Simulation summary

[ωB97M-V//ωB97X-D3(BJ)] ion-pair production in the gas phase (e + Mo(CO)(PF3) → CO⁺ + Mo(PF3)⁻ + e) (remark: not checked against measurements; a ground state's spin is unsure; spin-contaminated): thermochemical threshold Eth(0 K) = 14.88 eV
[ωB97M-V//ωB97X-D3(BJ)] ionizing electron collision that splits a free SO molecule to give O + S⁺ + 2e (remark: not checked against measurements): thermochemical threshold Eth(0 K) = 15.79 eV
[ωB97M-V//ωB97X-D3(BJ)] gas-phase dissociative electron attachment e⁻ + HfF4(OMe2) → HfF3(OMe2) + F⁻ (remark: not checked against measurements): thermochemical threshold Eth(0 K) = 3.71 eV
[PBE0-D3(BJ)//ωB97X-D3(BJ)] e + VBr3 → Br + VBr2+ + 2e (dissociative ionization, gas phase) (remark: not checked against measurements): thermochemical threshold Eth(0 K) = 11.69 eV
[CCSD(T)//ωB97X-D3(BJ)] gas-phase dissociative electron attachment e⁻ + nBuNH2 → CH3CH2CH2CHNH2 + H⁻, parent molecule: butylamine (remark: not checked against measurements): thermochemical threshold Eth(0 K) = 3.19 eV
[B2GP-PLYP-D3(BJ)//ωB97X-D3(BJ)] gas-phase dissociative ionization e⁻ + Pd(allyl)F → Pd(allyl) + F⁺ + 2 e⁻ (remark: not checked against measurements): thermochemical threshold Eth(0 K) = 21.88 eV
[B2GP-PLYP-D3(BJ)//ωB97X-D3(BJ)] Mo(PF3)4⁻ + PF3 channel of dissociative attachment to Mo(PF3)5 in the gas phase (remark: not checked against measurements): thermochemical threshold Eth(0 K) = -0.53 eV
[ωB97M-V//ωB97X-D3(BJ)] dissociative electron capture by gaseous ZrH2F to give ZrHF⁻ and atomic hydrogen (remark: not checked against measurements): thermochemical threshold Eth(0 K) = 2.35 eV
[r2SCAN-D4//ωB97X-D3(BJ)] dissociative electron capture by gaseous FeCl2(CO)4 to give FeCl(CO)4⁻ and atomic chlorine (remark: not checked against measurements; the double hybrid and the other functionals disagree): thermochemical threshold Eth(0 K) = -0.51 eV
[ωB97M-V//ωB97X-D3(BJ)] e + WOCl2 → O + WCl2+ + 2e (dissociative ionization, gas phase) (remark: not checked against measurements; a ground state's spin is unsure): thermochemical threshold Eth(0 K) = 15.62 eV
[r2SCAN-D4//ωB97X-D3(BJ)] the gas-phase dissociative electron attachment e⁻ + EtNH2 → CH2NH2 + CH3⁻, parent molecule: ethylamine (remark: not checked against measurements): thermochemical threshold Eth(0 K) = 3.25 eV
[B2GP-PLYP-D3(BJ)//ωB97X-D3(BJ)] gas-phase dissociative ionization e⁻ + PCl2(NEt2) → PCl2 + NEt2⁺ (rearranged) + 2 e⁻ (remark: not checked against measurements): thermochemical threshold Eth(0 K) = 8.16 eV